Calculated properties

vdW-DF2 predicts that CH2 adsorbed at the bare (110) facet of NiAl (molecularly adsorbed at 1.08 per nm²) has a length of the shortest adsorbate-to-surface C-Al bond of 1.98 Å.

rev-vdW-DF2 gives Cp adsorbed on Al-terminated θ-CuAl2(001) precovered with 10.9 Al per nm² (A = 1.46 nm²) a d(C_ads–Al_surf), shortest of 2.18 Å and a r_max(C–C), adsorbate-internal bonds of 1.45 Å.

rev-vdW-DF2 predicts that CCHCHCHCC on Al-terminated Al3Ti(110) has a d(C_ads–Al_surf), shortest of 1.99 Å, a d(C_ads–Ti_surf), shortest of 2.14 Å, a r_max(C–C), adsorbate-internal bonds of 1.49 Å and an internal C-H bond length of the adsorbate of 1.10 Å.

rev-vdW-DF2 gives CCHC adsorbed on Al-terminated Al3Ta(110) a d(C_ads–Al_surf), shortest of 1.95 Å, a d(C_ads–Ta_surf), shortest of 2.45 Å, a C–C bond length in the adsorbate of 1.41 Å and an internal C-H bond length of the adsorbate of 1.10 Å.